DFT results

Calculations on Cd5Zn2Se7 in R3m (+1% biaxial strain in the (0001) plane) with Stillinger-Weber (force field) yield an elastic strain energy of 1.980 meV/atom and an average in-plane stress (tensile positive) of 1.200 GPa.
Calculations on Ti4ZnRh in P4/nmm with vdW-DF3-opt2 yield a DOS within ~0.4 eV of EF of 0.762 states/eV per atom.
Calculations on Ba2CoCuN in P4/mmm (on the lattice of Ba2CoAuN) with HSE (remark: doubtful) yield a largest local spin magnetic moment μ_spin of 0.048 μ_B.
With RPA@PBEsol, we obtain for Fe3Co in Immm (remark: doubtful: it includes the strain energy of another functional's geometry) a ΔEf of -0.09 eV per atom.
With GGA-PBEsol, we obtain for Mg4BC in P-3m1 (P-3m1 order with 100% unlike pairs) a V/N of 14.7 Å3/atom.
With r²SCAN+D3(BJ), we obtain for HfZrSn2Se8 in P-1 a V/N of 26.4 Å3/atom.
With GGA-PBEsol, we obtain for Y2CoCuO6 in R-3 (remark: doubtful) a ΔEf of -2.25 eV per atom.
With rVV10, we obtain for C7H6FN3O4S2 in P1 a minimum optical phonon frequency ω_min at the Γ point (imaginary modes negative) of 39.03 cm^-1.